Simulation summary

With r2SCAN meta-GGA, we obtain for PdInGa (Pnma) an optical absorption per unit volume of a small spherical particle in water between 400 and 700 nm of 14 μm²/μm³ and an optical absorption per unit volume of a small spherical particle in water between 700 and 1350 nm of 3.5 μm²/μm³.
With r2SCAN+SOC, we obtain for AgTeO3 (P21/c) a SOC-induced valence-band spin splitting of 0.00 meV, a spin-splitting coefficient αVB of 0.00 eV Å, a spin-splitting energy ΔE (CB) of 0.00 meV and a spin-splitting coefficient α for conduction electrons of 0.00 eV Å.
With r2SCAN meta-GGA, we obtain for SrGa2Si2 (I4/mmm) a ⟨ε2^inter⟩ (800–2500 nm) of 14.
Calculations on orthorhombic Sr3Co2O5Cl2 (Imm2) with r2SCAN+U yield an EFG tensor eigenvalue Vzz for Co of 14.6 ×10²¹ V/m², a cobalt electric field gradient (EFG) asymmetry parameter of 0.30, a magnitude of e²qQ/h at the Co site of 149 MHz, a position of the highest-frequency peak in the cobalt NQR spectrum of 31.6 MHz, an EFG tensor eigenvalue Vzz for Cl of -1.70 ×10²¹ V/m² and a chlorine electric field gradient (EFG) asymmetry parameter of 0.09.
Calculations on tetragonal Ca10Sb4O3 (I4/mmm) with r2SCAN meta-GGA yield a colour parameter L* of 52, an a* of -3, a CIELAB b* of -15 and a C* of 15.
Calculations on Y2Rh3In (P-3m1) with r2SCAN meta-GGA yield an unscreened plasma frequency of 2.94 eV, a vF,rms of 4.38 ×10⁵ m/s, a λ × ρ0 of 27.5 ×10⁻¹⁶ Ω m², a minimum plasma frequency of 2.86 eV, a maximum plasma energy ħω_p of 2.98 eV and a resistivity × MFP along the best axis of 26.7 ×10⁻¹⁶ Ω m².
With r2SCAN meta-GGA, we obtain for tetragonal Li4OCl2 (I4/mmm) an electron density-of-states effective mass of 0.55 m0, a Nc at 300 K of 1e+19 per cm³, an energy separation to the next conduction band of 1.48 eV, an effective mass of a hole (m*h) of 3.8 m0, a density of states effective mass of holes of 9.3 m0 and a 300 K effective density of valence-band states NV of 7.2e+20 per cm³.
With r2SCAN+rVV10, we obtain for monoclinic K3SmTm2S6 (C2/m) (remark: 4f levels left out) an energy above the convex hull of 4 meV/atom and a ρ_calc of 4.37 g/cm^3.
Calculations on orthorhombic Ca2LaGe4 (Immm) with r2SCAN meta-GGA yield a DOS at EF of 0.44 per eV per atom.
Calculations on rhombohedral K6PdAs2 (R-3m) with HSE06 hybrid DFT yield a calculated min. direct gap of 0.51 eV, a calculated fundamental gap including spin–orbit effects of 0.43 eV and a calculated minimum direct band gap with spin-orbit coupling of 0.43 eV.
With r2SCAN+rVV10, we obtain for monoclinic UO2(C2O4)·3H2O (P21/c) a splitting of the top two valence bands of 0.00 eV.
Calculations on triclinic C12H12BIN2O3 (P-1) with r2SCAN+rVV10 yield an average Bader volume of C of 10.4 Å3, an average Bader volume of H of 4.9 Å3, an average Bader volume of B of 2.0 Å3, an average Bader volume of O of 18.0 Å3, an average Bader volume of N of 15.3 Å3 and an average Bader volume of I of 47.8 Å3.